Computed values

Q: What does r2SCAN give for monoclinic niobium copper boride (Nb$_2$Cu$_2$B) (Pm)?
A: The density is 8.34 g cm⁻³, the signed distance to the hull of all other phases (positive above) is 71 meV/atom, the cohesive energy is 5.66 eV per atom and the Fermi-level density of states is 0.37 per eV per atom.

Q: What does r2SCAN+U give for triclinic strontium titanium oxide (SrTi$_3$O$_4$) (P-1)?
A: The calculated smallest direct band-gap energy E$_g$,dir is 0.38 eV.

Task: estimate the r2SCAN result for Co3RhPt2 (R32).
Answer: maximum local magnetic moment 2.16 μ_B, magnetisation μ$_{0M}$ 1.12 T, magnitude of the spin polarization at the Fermi level 56 % and E(lowest non-FM order) − E(FM) 147 meV per magnetic atom

Q: What does PBEsol+DMFT at 600 K give for orthorhombic lithium lanthanum vanadium oxide (LiLaV$_2$O$_6$) (Cmmm) (double counting: following, bands: pbesol, kelvin: 600)?
A: The share of the density of states projected onto magnetic ions at the poorer gap edge in dynamical mean-field theory (0 if there is no gap or a wide band sets it) is 0.00 %.

Q: What does r2SCAN give for triclinic gallium molybdenum oxide (GaMoO$_2$) (P-1)?
A: The ΔH$_f$ is -1.59 eV per atom.

Task: estimate the r2SCAN result for trigonal lithium nickel copper nitride (Li$_6$Ni$_2$CuN$_3$) (P-3m1).
Answer: total magnetic moment per atom 0.00 μB/atom

Task: estimate the r2SCAN+rVV10 result for Ag2HfSiO5 (Pna21).
Answer: ΔH$_f$ -2.33 eV per atom

Task: estimate the r2SCAN result for PtGaAlO5 (Cc).
Answer: volume 10.0 Å³ per atom

Q: What does r2SCAN give for cubic intermetallic Mg$_3$Co$_2$Ru (Fd-3m)?
A: The ΔH$_f$ is 0.03 eV per atom.

Q: What does r2SCAN give for CoPd14Tl5BH4 (P4/m)?
A: The total magnetic moment per atom is 0.00 μB/atom.

Q: What does r2SCAN give for hexagonal intermetallic FePtGa (P6$_3$/mmc) (remark: not an altermagnet)?
A: The current spin polarization along the optimal direction is 0.00 %, the largest altermagnetic band splitting is 0.00 eV and the average altermagnetic (AM) splitting of opposite-spin bands is 0.000 eV.

Task: estimate the r2SCAN result for trigonal Si$_{16}$C$_{16}$HCl (P3m1).
Answer: ΔH$_f$ -0.32 eV per atom

Q: What does r2SCAN+rVV10 give for LN-type zinc tin trioxide?
A: The volume is 11.2 Å³ per atom.

Task: estimate the r2SCAN result for V4Fe3Si (Fmm2).
Answer: total magnetic moment per atom 0.06 μB/atom

Task: estimate the r2SCAN+rVV10 result for MgW2CoP4 (P63/mmc).
Answer: ΔH$_f$ -0.47 eV per atom

Q: What does r2SCAN give for monoclinic vanadium chromium germanide (VCrGe$_2$) (P2$_1$/c) (spin-unpolarized)?
A: The ΔH$_f$ is -0.07 eV per atom.